Relaxed structures from a DFT study of interstitial Be at the 30° Shockley partial in Si (Fd-3m)

They can include metastable forms and reference structures, such as a clean host or a free molecule. Learned potentials proposed many of the starting structures, and made any amorphous part.

The defect in the perfect supercell (BeSi576, charge +1, net moment 1 μB), relaxed in r2SCAN:
577
Lattice="20.0042 -18.8602 0 20.0042 18.8602 0 0 0 15.3993" pbc="T T T"
Si 20.004 -16.499 0
Si 22.226 -15.716 0
Si 15.557 -13.359 0
Si 22.221 -13.359 0
Si 17.779 -12.573 0
Si 24.442 -12.575 0.001
Si 11.114 -10.217 0
Si 17.777 -10.215 0
Si 24.437 -10.218 0.001
Si 13.336 -9.43 0
Si 19.999 -9.429 0
Si 26.658 -9.433 0.001
Si 13.336 -7.072 0
Si 19.998 -7.071 0
Si 26.65 -7.077 0.002
Si 8.894 -6.287 0
Si 15.557 -6.285 0
Si 22.22 -6.285 0.001
Si 28.866 -6.285 0.005
Si 8.893 -3.929 0
Si 15.558 -3.927 0
Si 22.223 -3.928 0
Si 35.584 -3.912 0.007
Si 31.116 -3.152 -0.001
Si 4.451 -3.143 0
Si 11.115 -3.143 0
Si 17.78 -3.14 0
Si 24.446 -3.143 0
Si 4.446 -0.786 0
Si 11.113 -0.785 0
Si 17.78 -0.782 0
Si 24.448 -0.786 0
Si 37.792 -0.778 0.001
Si 0.006 0.005 0
Si 6.668 -0.002 0
Si 13.335 0.001 0
Si 20.003 0.001 0
Si 26.671 -0.001 0
Si 33.342 -0.001 0
Si 6.662 2.354 0
Si 13.334 2.359 0
Si 20.006 2.359 0
Si 26.673 2.357 0
Si 33.341 2.357 0
Si 8.883 3.136 0.001
Si 22.228 3.144 0
Si 28.895 3.14 0
Si 35.563 3.144 0
Si 8.871 5.492 0.001
Si 15.56 5.51 -0.001
Si 22.231 5.501 0
Si 28.896 5.498 0
Si 11.092 6.27 0.007
Si 24.453 6.286 0
Si 31.118 6.286 0
Si 11.068 8.624 0.008
Si 17.81 8.643 0.005
Si 24.456 8.643 0.001
Si 13.289 9.399 0.026
Si 20.026 9.435 0.002
Si 26.678 9.429 0
Si 13.384 11.82 0.026
Si 20.018 11.791 0.001
Si 26.677 11.787 0
Si 15.605 12.595 0.008
Si 22.239 12.576 0
Si 22.234 14.933 0.001
Si 17.801 15.727 0.001
Si 18.892 -15.716 1.925
Si 18.889 -13.359 1.925
Si 25.551 -13.362 1.926
Si 14.446 -12.573 1.925
Si 21.111 -12.573 1.925
Si 14.446 -10.216 1.924
Si 21.108 -10.215 1.926
Si 27.762 -10.222 1.928
Si 10.005 -9.431 1.925
Si 16.667 -9.429 1.925
Si 23.33 -9.43 1.926
Si 29.982 -9.439 1.937
Si 10.005 -7.073 1.925
Si 16.667 -7.071 1.925
Si 23.328 -7.073 1.927
Si 29.975 -7.085 1.922
Si 12.226 -6.286 1.925
Si 18.888 -6.284 1.925
Si 25.549 -6.287 1.928
Si 32.192 -6.294 1.935
Si 5.561 -3.929 1.925
Si 12.226 -3.928 1.925
Si 18.89 -3.926 1.925
Si 25.557 -3.93 1.924
Si 32.234 -3.933 1.92
Si 7.783 -3.143 1.925
Si 14.447 -3.141 1.925
Si 21.113 -3.141 1.925
Si 27.781 -3.144 1.925
Si 34.456 -3.143 1.927
Si 1.114 -0.783 1.926
Si 7.78 -0.786 1.925
Si 14.447 -0.784 1.924
Si 21.114 -0.784 1.925
Si 27.783 -0.787 1.924
Si 34.453 -0.785 1.925
Si 3.336 0.001 1.925
Si 10.003 0 1.925
Si 16.668 0.006 1.923
Si 23.337 0 1.925
Si 30.007 -0.006 1.923
Si 36.676 0.001 1.925
Si 3.331 2.357 1.925
Si 9.999 2.358 1.925
Si 16.669 2.365 1.923
Si 23.339 2.358 1.925
Si 30.008 2.353 1.923
Si 36.673 2.358 1.925
Si 5.553 3.141 1.926
Si 12.223 3.143 1.925
Si 18.893 3.145 1.924
Si 25.562 3.142 1.925
Si 32.229 3.142 1.925
Si 12.22 5.501 1.927
Si 18.896 5.502 1.925
Si 25.563 5.499 1.925
Si 32.229 5.5 1.924
Si 7.768 6.282 1.927
Si 14.442 6.291 1.92
Si 21.119 6.288 1.924
Si 27.786 6.284 1.925
Si 21.127 8.644 1.928
Si 27.788 8.642 1.925
Si 14.484 8.652 1.936
Si 16.701 9.443 1.923
Si 23.348 9.431 1.927
Si 16.694 11.797 1.937
Si 23.346 11.788 1.926
Si 18.914 12.58 1.928
Si 25.568 12.574 1.926
Si 18.904 14.936 1.928
Si 21.125 15.721 1.926
Si 20.003 -16.502 3.85
Si 15.556 -13.359 3.85
Si 17.778 -12.573 3.85
Si 11.115 -10.217 3.85
Si 17.776 -10.215 3.85
Si 13.336 -9.43 3.85
Si 19.997 -9.428 3.85
Si 13.336 -7.072 3.85
Si 8.895 -6.287 3.85
Si 15.557 -6.285 3.85
Si 8.894 -3.929 3.85
Si 15.558 -3.927 3.85
Si 22.224 -3.928 3.85
Si 28.892 -3.931 3.849
Si 31.117 -3.151 3.849
Si 11.115 -3.143 3.85
Si 17.779 -3.138 3.85
Si 24.447 -3.143 3.85
Si 4.447 -0.785 3.85
Si 11.114 -0.785 3.85
Si 17.779 -0.78 3.849
Si 24.449 -0.786 3.85
Si 31.12 -0.791 3.847
Si 0.002 0.002 3.85
Si 6.669 0 3.85
Si 13.336 0.001 3.85
Si 20.003 0.002 3.85
Si 26.672 -0.001 3.85
Si 33.341 -0.001 3.85
Si 6.665 2.357 3.85
Si 13.335 2.359 3.85
Si 20.004 2.359 3.85
Si 26.673 2.356 3.85
Si 33.34 2.357 3.85
Si 15.556 3.149 3.848
Si 22.228 3.144 3.85
Si 28.897 3.138 3.85
Si 35.562 3.143 3.85
Si 8.884 5.499 3.85
Si 15.559 5.509 3.849
Si 22.229 5.501 3.85
Si 28.897 5.497 3.85
Si 17.784 6.289 3.849
Si 24.452 6.286 3.85
Si 31.118 6.285 3.85
Si 11.109 8.639 3.85
Si 13.331 9.432 3.847
Si 13.341 11.786 3.847
Si 26.678 11.787 3.85
Si 15.563 12.579 3.85
Si 22.225 -15.717 3.85
Si 22.221 -13.359 3.85
Si 24.442 -12.574 3.851
Si 24.439 -10.217 3.852
Si 26.66 -9.432 3.854
Si 19.997 -7.071 3.85
Si 26.662 -7.075 3.851
Si 22.219 -6.285 3.851
Si 28.884 -6.288 3.854
Si 35.569 -3.926 3.851
Si 4.451 -3.142 3.85
Si 37.788 -0.784 3.85
Si 8.888 3.142 3.85
Si 11.107 6.284 3.851
Si 17.793 8.645 3.854
Si 24.457 8.643 3.851
Si 20.015 9.433 3.851
Si 26.679 9.429 3.85
Si 20.016 11.789 3.854
Si 22.237 12.575 3.852
Si 22.234 14.932 3.851
Si 17.788 15.72 3.85
Si 18.891 -15.716 5.774
Si 18.888 -13.359 5.774
Si 25.555 -13.36 5.774
Si 14.446 -12.574 5.774
Si 21.11 -12.573 5.774
Si 14.446 -10.216 5.774
Si 21.107 -10.215 5.774
Si 27.778 -10.218 5.774
Si 10.005 -9.431 5.774
Si 16.667 -9.429 5.774
Si 23.327 -9.43 5.775
Si 10.005 -7.073 5.774
Si 16.666 -7.071 5.774
Si 23.329 -7.073 5.775
Si 30.002 -7.076 5.774
Si 12.226 -6.286 5.774
Si 18.887 -6.283 5.774
Si 25.552 -6.286 5.775
Si 32.224 -6.286 5.774
Si 5.562 -3.929 5.774
Si 12.226 -3.928 5.774
Si 18.89 -3.925 5.774
Si 25.558 -3.93 5.775
Si 32.232 -3.93 5.775
Si 7.784 -3.143 5.774
Si 14.447 -3.141 5.774
Si 21.113 -3.141 5.775
Si 27.781 -3.145 5.775
Si 34.454 -3.141 5.774
Si 1.113 -0.785 5.774
Si 7.781 -0.786 5.774
Si 14.447 -0.783 5.774
Si 21.114 -0.784 5.774
Si 27.783 -0.788 5.775
Si 34.453 -0.784 5.774
Si 3.336 0.001 5.774
Si 10.003 0 5.775
Si 16.668 0.007 5.775
Si 23.337 0 5.775
Si 30.008 -0.008 5.775
Si 36.676 0.001 5.774
Si 3.332 2.358 5.774
Si 10 2.357 5.774
Si 16.668 2.366 5.775
Si 23.339 2.357 5.774
Si 30.008 2.352 5.775
Si 36.673 2.358 5.774
Si 5.554 3.143 5.774
Si 12.223 3.143 5.775
Si 18.893 3.146 5.775
Si 25.562 3.142 5.774
Si 32.229 3.142 5.775
Si 12.222 5.499 5.775
Si 18.895 5.503 5.775
Si 25.563 5.499 5.774
Si 32.229 5.499 5.774
Si 7.774 6.285 5.775
Si 14.444 6.288 5.775
Si 21.119 6.288 5.775
Si 27.786 6.283 5.774
Si 14.452 8.644 5.774
Si 21.125 8.644 5.774
Si 27.789 8.642 5.774
Si 9.998 9.429 5.774
Si 16.674 9.434 5.774
Si 23.347 9.431 5.774
Si 16.674 11.79 5.774
Si 23.348 11.788 5.774
Si 18.898 12.577 5.774
Si 25.569 12.574 5.774
Si 18.898 14.933 5.774
Si 21.121 15.719 5.774
Si 20.003 -16.502 7.699
Si 22.225 -15.717 7.699
Si 15.556 -13.359 7.699
Si 22.221 -13.359 7.699
Si 17.778 -12.573 7.699
Si 24.442 -12.574 7.698
Si 11.115 -10.217 7.7
Si 17.776 -10.215 7.699
Si 24.439 -10.217 7.697
Si 13.336 -9.43 7.7
Si 19.997 -9.428 7.699
Si 26.66 -9.432 7.695
Si 13.336 -7.072 7.7
Si 19.997 -7.071 7.699
Si 26.662 -7.075 7.698
Si 8.895 -6.287 7.7
Si 15.557 -6.285 7.7
Si 22.219 -6.285 7.698
Si 28.884 -6.288 7.696
Si 8.894 -3.929 7.699
Si 15.558 -3.927 7.699
Si 22.224 -3.928 7.699
Si 28.893 -3.931 7.7
Si 35.569 -3.926 7.698
Si 31.117 -3.151 7.701
Si 4.451 -3.142 7.699
Si 11.115 -3.143 7.7
Si 17.779 -3.138 7.7
Si 24.447 -3.143 7.7
Si 4.447 -0.785 7.699
Si 11.114 -0.785 7.699
Si 17.779 -0.78 7.7
Si 24.449 -0.786 7.699
Si 31.12 -0.792 7.702
Si 37.788 -0.784 7.699
Si 0.002 0.001 7.699
Si 6.669 0 7.699
Si 13.336 0.001 7.7
Si 20.003 0.002 7.7
Si 26.672 -0.001 7.699
Si 33.341 -0.001 7.699
Si 6.665 2.357 7.699
Si 13.335 2.359 7.699
Si 20.004 2.359 7.699
Si 26.673 2.356 7.699
Si 33.34 2.357 7.7
Si 8.888 3.142 7.699
Si 15.556 3.15 7.702
Si 22.228 3.144 7.699
Si 28.897 3.138 7.7
Si 35.562 3.143 7.699
Si 8.884 5.499 7.699
Si 15.559 5.51 7.701
Si 22.229 5.501 7.699
Si 28.897 5.497 7.7
Si 11.107 6.284 7.698
Si 17.784 6.289 7.7
Si 24.453 6.286 7.699
Si 31.118 6.285 7.7
Si 11.109 8.639 7.699
Si 17.793 8.645 7.694
Si 24.457 8.643 7.698
Si 13.331 9.432 7.701
Si 20.015 9.433 7.698
Si 26.679 9.429 7.699
Si 13.341 11.787 7.701
Si 20.016 11.789 7.695
Si 26.678 11.787 7.699
Si 15.563 12.579 7.699
Si 22.237 12.575 7.697
Si 22.234 14.933 7.698
Si 17.788 15.72 7.699
Si 18.892 -15.716 9.624
Si 18.889 -13.359 9.624
Si 25.551 -13.362 9.623
Si 14.446 -12.573 9.624
Si 21.111 -12.573 9.624
Si 14.446 -10.216 9.624
Si 21.108 -10.215 9.623
Si 27.762 -10.222 9.621
Si 10.005 -9.431 9.624
Si 16.667 -9.429 9.624
Si 23.33 -9.43 9.623
Si 29.982 -9.439 9.613
Si 10.005 -7.073 9.624
Si 16.667 -7.071 9.624
Si 23.328 -7.073 9.622
Si 29.976 -7.085 9.627
Si 12.226 -6.286 9.624
Si 18.888 -6.284 9.624
Si 25.549 -6.287 9.621
Si 32.193 -6.295 9.614
Si 5.561 -3.929 9.624
Si 12.226 -3.928 9.624
Si 18.89 -3.926 9.624
Si 25.557 -3.93 9.625
Si 32.235 -3.934 9.63
Si 7.783 -3.143 9.624
Si 14.447 -3.141 9.625
Si 21.113 -3.141 9.624
Si 27.781 -3.144 9.624
Si 34.457 -3.143 9.622
Si 1.114 -0.783 9.623
Si 7.78 -0.786 9.624
Si 14.447 -0.784 9.624
Si 21.114 -0.784 9.624
Si 27.783 -0.787 9.625
Si 34.453 -0.785 9.624
Si 3.336 0.001 9.624
Si 10.003 0 9.624
Si 16.668 0.005 9.626
Si 23.337 0 9.624
Si 30.007 -0.006 9.626
Si 36.677 0.001 9.624
Si 3.331 2.357 9.624
Si 9.999 2.358 9.624
Si 16.669 2.365 9.626
Si 23.339 2.358 9.624
Si 30.008 2.353 9.626
Si 36.673 2.358 9.624
Si 5.553 3.141 9.623
Si 12.223 3.143 9.624
Si 18.893 3.145 9.625
Si 25.562 3.142 9.624
Si 32.229 3.142 9.624
Si 12.219 5.501 9.622
Si 18.896 5.502 9.624
Si 25.563 5.499 9.624
Si 32.229 5.5 9.624
Si 7.768 6.282 9.622
Si 14.441 6.292 9.63
Si 21.119 6.288 9.625
Si 27.786 6.284 9.624
Si 21.128 8.644 9.62
Si 27.788 8.642 9.624
Si 14.484 8.653 9.613
Si 16.701 9.443 9.626
Si 23.348 9.431 9.622
Si 16.694 11.797 9.612
Si 23.346 11.788 9.623
Si 18.914 12.58 9.621
Si 25.568 12.574 9.623
Si 18.904 14.937 9.622
Si 21.125 15.721 9.623
Si 20.004 -16.499 11.549
Si 22.226 -15.715 11.549
Si 15.557 -13.359 11.549
Si 22.221 -13.359 11.549
Si 17.779 -12.573 11.549
Si 24.442 -12.575 11.549
Si 11.114 -10.217 11.549
Si 17.777 -10.215 11.549
Si 24.437 -10.218 11.549
Si 13.336 -9.43 11.549
Si 19.999 -9.429 11.549
Si 26.658 -9.433 11.548
Si 13.336 -7.072 11.549
Si 19.998 -7.071 11.549
Si 26.65 -7.077 11.547
Si 8.894 -6.287 11.549
Si 15.557 -6.285 11.549
Si 22.22 -6.285 11.548
Si 28.866 -6.285 11.544
Si 8.893 -3.929 11.549
Si 15.558 -3.927 11.549
Si 22.223 -3.928 11.549
Si 35.584 -3.911 11.543
Si 4.451 -3.143 11.549
Si 11.115 -3.143 11.549
Si 17.78 -3.14 11.549
Si 24.446 -3.143 11.549
Si 4.446 -0.786 11.549
Si 11.113 -0.785 11.549
Si 17.78 -0.782 11.549
Si 24.448 -0.786 11.549
Si 37.793 -0.778 11.548
Si 0.006 0.005 11.549
Si 6.668 -0.003 11.549
Si 13.335 0.001 11.549
Si 20.003 0.001 11.549
Si 26.671 -0.001 11.549
Si 33.342 -0.001 11.549
Si 6.662 2.354 11.549
Si 13.334 2.359 11.549
Si 20.006 2.359 11.549
Si 26.673 2.357 11.549
Si 33.341 2.357 11.549
Si 8.883 3.137 11.549
Si 22.228 3.144 11.549
Si 28.895 3.14 11.549
Si 35.563 3.144 11.549
Si 8.871 5.492 11.549
Si 22.231 5.501 11.549
Si 28.896 5.498 11.549
Si 11.092 6.27 11.542
Si 24.453 6.286 11.549
Si 31.118 6.286 11.549
Si 11.068 8.624 11.541
Si 17.81 8.643 11.543
Si 24.456 8.643 11.548
Si 13.289 9.399 11.523
Si 20.026 9.435 11.547
Si 26.678 9.429 11.549
Si 13.384 11.82 11.523
Si 20.018 11.791 11.548
Si 26.677 11.787 11.549
Si 15.605 12.595 11.541
Si 22.239 12.576 11.549
Si 22.234 14.933 11.548
Si 17.801 15.727 11.548
Si 28.89 -3.929 11.552
Si 31.116 -3.153 11.551
Si 31.121 -0.791 11.553
Si 15.555 3.149 11.553
Si 15.56 5.511 11.55
Si 17.787 6.287 11.552
Si 18.893 -15.714 13.474
Si 18.889 -13.358 13.474
Si 25.55 -13.363 13.474
Si 14.446 -12.574 13.474
Si 21.111 -12.572 13.474
Si 14.446 -10.216 13.474
Si 21.108 -10.215 13.474
Si 27.762 -10.223 13.474
Si 10.004 -9.431 13.474
Si 16.668 -9.429 13.474
Si 23.329 -9.43 13.474
Si 29.987 -9.436 13.474
Si 10.004 -7.073 13.474
Si 16.667 -7.071 13.474
Si 23.327 -7.073 13.474
Si 29.956 -7.08 13.474
Si 12.225 -6.286 13.474
Si 18.889 -6.284 13.474
Si 25.548 -6.287 13.474
Si 32.167 -6.278 13.474
Si 5.561 -3.93 13.474
Si 12.225 -3.928 13.474
Si 18.89 -3.927 13.474
Si 25.555 -3.93 13.474
Si 32.261 -3.908 13.475
Si 7.782 -3.144 13.474
Si 14.447 -3.142 13.474
Si 21.113 -3.142 13.474
Si 27.777 -3.143 13.474
Si 34.484 -3.135 13.474
Si 1.115 -0.783 13.474
Si 7.779 -0.787 13.474
Si 14.447 -0.784 13.474
Si 21.114 -0.785 13.474
Si 27.782 -0.786 13.474
Si 34.458 -0.778 13.474
Si 3.337 0.001 13.474
Si 10.001 -0.002 13.474
Si 16.669 0.003 13.474
Si 23.337 0 13.474
Si 30.005 -0.003 13.474
Si 36.681 0.005 13.474
Si 3.331 2.357 13.474
Si 9.995 2.354 13.474
Si 16.671 2.361 13.474
Si 23.339 2.358 13.474
Si 30.007 2.355 13.474
Si 36.675 2.361 13.474
Si 5.553 3.141 13.474
Si 12.218 3.137 13.474
Si 18.895 3.144 13.474
Si 25.562 3.143 13.474
Si 32.229 3.142 13.474
Si 12.192 5.494 13.474
Si 18.899 5.501 13.474
Si 25.563 5.5 13.474
Si 32.229 5.5 13.474
Si 7.766 6.282 13.474
Si 14.416 6.267 13.475
Si 21.122 6.288 13.474
Si 27.786 6.285 13.474
Si 14.51 8.637 13.474
Si 21.129 8.644 13.474
Si 27.787 8.643 13.474
Si 16.722 9.438 13.474
Si 23.349 9.431 13.474
Be 13.333 10.609 13.474
Si 16.69 11.794 13.474
Si 23.347 11.788 13.474
Si 18.915 12.581 13.474
Si 25.568 12.573 13.474
Si 18.906 14.937 13.474
Si 21.127 15.721 13.474
Si 28.889 -3.929 15.397
Si 31.121 -0.79 15.395
Si 15.555 3.149 15.395
Si 17.787 6.287 15.397
